Calculated properties

At the DFT (PBE) level, Cs2 F1 H5 Mn1 (space group I4mm) (remark: doubtful: the cell and its end members may not have kept one structure) shows a mixing energy relative to Cs$_{2}$MnF$_{6}$ and Cs$_{2}$MnH$_{6}$ in the Fm$\bar{3}$m structure of -23.09 meV/atom.

According to DFT (PBEsol), Cs$_{2}$MnHF$_{5}$ (space group I4mm) has a mixing energy relative to Cs$_{2}$MnF$_{6}$ and Cs$_{2}$MnH$_{6}$ in the Fm$\bar{3}$m structure of -22.94 meV/atom.

According to DFT (PBE), Cs2 F3 H3 Mn1 (space group Fmm2) (remark: doubtful: the cell and its end members may not have kept one structure) has a mixing energy relative to Cs$_{2}$MnF$_{6}$ and Cs$_{2}$MnH$_{6}$ in the Fm$\bar{3}$m structure of -25.37 meV/atom.